{"formula": "(0001)-oriented 1T-niobium(IV) telluride surface", "sg": "P-3m1", "xc": "r2SCAN+rVV10", "γ_surf [J m-2]": 0.20}
{"formula": "(010)-oriented lithium selenoindate surface", "sg": "Pna21", "xc": "r2SCAN+rVV10", "semi-local DFT electron affinity (EA) [eV]": 4.17, "ionisation potential from a semi-local functional [eV]": 6.34}
{"formula": "Mn3RuAl4", "sg": "Pmma", "xc": "r2SCAN meta-GGA", "bulk modulus K [GPa]": 104}
{"formula": "barium zinc germanide (Ba2Zn3Ge5)", "sg": "Ibam", "xc": "r2SCAN meta-GGA", "G [GPa]": 24, "elastic modulus [GPa]": 62}
{"formula": "barium titanium iridium oxide (Ba4TiIrO8)", "sg": "Cmmm", "xc": "HSE06 hybrid DFT", "calculated band gap [eV]": 1.40}
{"formula": "RbPbBr3", "sg": "Cmcm", "case": "(010) surface", "xc": "r2SCAN+rVV10", "γ_surf [J m-2]": 0.27}
{"formula": "(0001)-oriented 1T-Nb2CS2 surface", "xc": "vdW-DF-cx", "γ_surf [J m-2]": 0.21}
{"formula": "AlAsO4", "sg": "P3121", "xc": "r2SCAN, without spin-orbit coupling, averaged at 300 K, over all directions", "avg. m_h* [mₑ]": 9.24}
{"formula": "LaZnSbO", "sg": "P4/nmm", "case": "Vac_O⁰, at the O-rich extreme", "xc": "r2SCAN meta-GGA", "defect formation energy [eV]": 6.05}
{"formula": "TiNb3", "sg": "P4/mmm", "xc": "r2SCAN meta-GGA", "calculated band gap [eV]": 0.00}
{"formula": "Sc3As2S", "sg": "P-3m1", "case": "(10-12) surface", "xc": "r2SCAN meta-GGA", "work function φ [eV]": 3.41}
{"formula": "Ca6Sn2NF", "sg": "Fm-3m", "xc": "the study of doping limits (r2SCAN, against HSE06's band edges)", "CBM energy minus n-type Fermi-level pinning energy [eV]": 0.042, "p-type doping limit relative to the valence band maximum [eV]": -0.94}
{"formula": "La4Si2I", "sg": "R-3m", "case": "without spin polarization", "xc": "r2SCAN+rVV10", "formation energy from the elements [eV atom⁻¹]": -0.83}
{"formula": "strontium calcium indium nitride (SrCaInN)", "sg": "Cmcm", "xc": "r2SCAN meta-GGA", "magnetization M [μB/atom]": 0.00}
{"formula": "zinc monoselenide", "case": "start: r²SCAN", "xc": "G0W0 from r2SCAN", "G0W0-corrected r2SCAN minimum direct band gap [eV]": 2.81, "lowest direct bandgap relative to the fundamental bandgap (one-shot GW from r2SCAN) [eV]": 0.00, "experiment": "band gap 2.58 eV (298 K, direct)"}
{"formula": "SiAs4Se8", "sg": "P-4", "xc": "a fit to the RPA's screening (on r2SCAN's bands)", "range-separation parameter μ [Å⁻¹]": 1.18}